DFT results

- NbCo₃ (space group Pm-3m, cubic), lattice fixed to that of NbRu₃: CHGNet 0.3.0 (machine-learned potential) Hill shear modulus 18.97 GPa, Young's modulus (Voigt–Reuss–Hill average) 52.01 GPa, C11 78.70 GPa, C12 61.30 GPa, C44 31.75 GPa, νH 0.371
- ErNbO2 (space group R-3m): MACE-MPA-0 (machine-learned potential) Hill shear modulus 108.2 GPa, Young's modulus (Voigt–Reuss–Hill average) 285.0 GPa, C11 384.4 GPa, C12 174.5 GPa, C13 211.6 GPa, C33 378.3 GPa
- 2H-CuGaO₂: r²SCAN Hill shear modulus 66.47 GPa, Young's modulus (Voigt–Reuss–Hill average) 177.0 GPa, C11 260.9 GPa, C12 92.52 GPa, C13 106.5 GPa
- MnFeNi₆ (space group Fm-3m, cubic): PET-OMat-S (machine-learned potential) Hill shear modulus 92.58 GPa, Young's modulus (Voigt–Reuss–Hill average) 238.1 GPa, C11 256.8 GPa, C12 149.7 GPa, C44 133.6 GPa, νH 0.286